Rh2Ge (space group Pnma) was studied in r²SCAN, where its incompressibility equals 222 GPa.
Within PBEsol, HoIn (space group Pm-3m) is found to have an incompressibility of 66 GPa.
Ti5Pd (space group Cmmm) was studied in r²SCAN, where its incompressibility equals 125 GPa.
Within r2SCAN+rVV10, HgInGaSe4 (space group I-4) is found to have an incompressibility of 36 GPa.
Within r²SCAN, Sr2BiO4 (space group Pbam) is found to have an incompressibility of 99 GPa.
Sr4Zr3O10 (space group Pbca) was studied in r²SCAN, where its incompressibility equals 144 GPa.
Ti3InN (space group Pm-3m) was studied in r²SCAN, where its incompressibility equals 154 GPa.
Within r²SCAN, Cd3BeSe4 (space group P-43m) is found to have an incompressibility of 57 GPa.